{"formula": "LaTaS4", "sg": "No. 141", "xc": "r2SCAN+rVV10", "energy separation ΔE to the next valence band [eV]": 0.24}
{"formula": "Sc2Mg3Hf2", "sg": "No. 65", "xc": "r²SCAN", "Sc 3d electron count per atom (filled states)": 1.9, "centroid of the occupied Sc 3d PDOS (EF = 0) [eV]": -1.07, "Hf 5d electron count per atom (filled states)": 3.3, "centroid of the occupied Hf 5d PDOS (EF = 0) [eV]": -1.32}
{"formula": "Ti2Pt3Ga", "sg": "No. 10", "xc": "r²SCAN", "size of the Ga NMR quadrupolar coupling CQ [MHz]": 21.2, "highest-frequency Ga NQR line [MHz]": 11.0}
{"formula": "Ti5Mo", "sg": "No. 2", "xc": "r²SCAN", "hyperbolic bandwidth [eV]": 0.00, "average interband ε₂ between 800 and 2500 nm": 50}
{"formula": "NpIr2", "sg": "Fd-3m", "case": "237Np Mössbauer spectrum", "xc": "r²SCAN", "Np isomer shift relative to NpAl2 [mm/s]": -4, "Np quadrupole interaction eQV_zz [mm/s]": 0.00}
{"formula": "Hf3Fe8Si", "sg": "No. 160", "xc": "r²SCAN", "magnetisation μ0M [T]": 1.11, "spin polarization P at the Fermi energy [%]": -1}
{"formula": "AgAuGa2Se4", "sg": "No. 82", "xc": "r2SCAN+rVV10", "hole effective mass in the ab plane [mₑ]": 0.72, "hole effective mass along c [mₑ]": 0.21}
{"formula": "Co3IrGa4", "sg": "No. 139", "xc": "r²SCAN", "total spin moment (SOC included) [μB per formula unit]": 0.36}